Computed values

Ca₂Rh₅Si₄ (calcium rhodium silicide) in Fmmm, no. 69; r²SCAN; mean atomic volume: 17.0 Å³ per atom
AgZnF₅ (silver zinc fluoride) in P2₁/c, no. 14; r²SCAN; E_form: -1.72 eV per atom
CsCuMnSe₃ (cesium copper manganese selenide) in P2₁/m, no. 11; r2SCAN+rVV10; calculated bandgap energy: 0.00 eV
Ba-Au-Al-Bi compound Ba₂Au₆AlBi in R-3m, no. 166; r²SCAN; density of states at the Fermi level with spin-orbit coupling: 0.37 per eV per atom
ScAlO3 in P21/m; r2SCAN shifted to the HSE06 gap; long-wavelength index of refraction: 1.77; electronic dielectric constant: 3.13; index of refraction at 589 nm: 1.79; static electronic birefringence: 0.069; refractive-index anisotropy at 589 nm: 0.073; Abbe no.: 51
FeTiIrO₆ (iron titanium iridium oxide) in P-31c, no. 163; r2SCAN+U; E_form: -1.84 eV per atom
SrCu₂(SeO₃)₂Cl₂ in P2₁, no. 4; r2SCAN+U; average Bader volume of Sr: 17.4 Å^3; average Bader volume of Cu: 10.6 Å^3; average Bader volume of Se: 15.0 Å^3; average Bader volume of Cl: 28.4 Å^3; average Bader volume of O: 13.8 Å^3
CsLiTl₂Br₈ (cesium lithium thallium bromide) in R32, no. 155; r2SCAN+rVV10; electron occupation of the 5p subshell per cesium atom: 6.0; centroid of the occupied Cs 5p PDOS (E_VBM = 0): -6.67 eV; electron occupation of the 6s subshell per thallium atom: 1.1; centroid of the occupied Tl 6s PDOS (E_VBM = 0): -5.92 eV; electron occupation of the 6p subshell per thallium atom: 1.4; electron occupation of the 4p subshell per bromine atom: 5.4
Ba₅PdSe₄ (barium palladium selenide) in I4/mmm, no. 139; HSE06; calculated E_g (direct): 0.72 eV; calculated band gap with SOC: 0.72 eV
Ga₂SeS₂ in Cc, no. 9; r²SCAN; mean Bader effective charge Q_B of Ga: 1.24 e; mean Bader effective charge Q_B of Se: -0.72 e; mean Bader effective charge Q_B of S: -0.88 e
NaSmCl4 in P-1; r2SCAN+rVV10; first-neighbor distance r(Sm–Cl): 2.63 Å; first-neighbor distance r(Na–Cl): 2.72 Å
Ta-Ni-Ir compound TaNiIr₂ in P4/mmm, no. 123; r²SCAN; bare conduction-electron plasma energy E_p: 4.16 eV; minimum principal-axis bare plasma energy ħω_p,min: 3.59 eV; first (lowest) plasmon energy: 15.12 eV; solar-weighted absorptance of an optically thick sample: 41 %; luminous transmittance of a 10 nm thick film: 10 %; bandwidth of hyperbolic dispersion: 0.00 eV